compound; symmetry; functional; direction-averaged hole mass m_h (harmonic mean) [m_e]
ordered AlP0.2Sb0.8; R3m, rhombohedral; OFR2; 0.223